| formula | symmetry | method | CBM effective mass [m_e] |
|---|---|---|---|
| Mg4Te7O | R3 | DFT-HSE06 | 0.54 |
| cadmium tin bromide (CdSn2Br6) | C2/m, #12 | DFT (LDA) | 0.47 |